Simulation summary

| Compound | Space group | Theory | Result | expt. |
|---|---|---|---|---|
| Y3SnSe2 | C2/c, No. 15 | r2SCAN+rVV10 | E_form -1.71 eV/atom | - |
| BaMg2O3 | Immm, No. 71 | derived from HSE06, and from the study of self-trapping (r2SCAN, with the carrier's self-interaction removed), with any spin-orbit correction | theoretical band gap (including any spin-orbit correction) minus the self-trapped hole level depth 3.23 eV | - |
| AuGa | Pnma, No. 62 | r²SCAN | net magnetic moment μ 0.00 μB per atom | - |
| ZrSi | Fm-3m, No. 225 | r²SCAN | volumetric mass density 5.03 g/cm3; E_coh 5.93 eV/atom; density of states at the Fermi level 0.197 per eV per atom | ZrSi (phase not stated): density = 5.56 g/cm³ (X-ray) |